| compound | system | method | remark | segregation energy from the energetically most favorable site in bulk ruthenium (negative if exothermic) [eV] |
|---|---|---|---|---|
| W diffusion along the coincidence interface of Ru(0001) with bcc Ta(110) | matched at 6:5 surface cells, rotated by 19.5°, Ta strained by 0.2% and -1.8% | DFT-r2SCAN | this method missed its lab check; an idealized interface; metastable, as the host can rebuild around the defect | -0.10 |
| Ta diffusion along the (21-31) twin boundary in hcp Ru | - | DFT-PBEsol | the same calculation in r2SCAN missed its lab check | -0.64 |